DFT results

c-silicon, In_Si-Pt_Si pair, net spin 0 μB at charge +1 and 1 μB at charge 0
functional: HISS
mass-weighted structural difference ΔQ = (Σ m_i ΔR_i²)^½ between charge states +1 and 0: 3.30 amu^½ Å
maximum displacement of any atom between the q = +1 and q = 0 geometries: 0.17 Å

monoclinic zirconium dioxide, Ba_Zr center, net spin 2 μB at charge +2 and 1 μB at charge +1
functional: DD-r2SCAN
remark: the same atoms are lower as another defect
mass-weighted structural difference ΔQ = (Σ m_i ΔR_i²)^½ between charge states +2 and +1: 2.87 amu^½ Å
maximum displacement of any atom between the q = +2 and q = +1 geometries: 0.21 Å